Simulation summary

At the r2SCAN+rVV10 level, Ag3VTe4 (P-43m, #215) shows a calculated bandgap energy of 0.7 eV.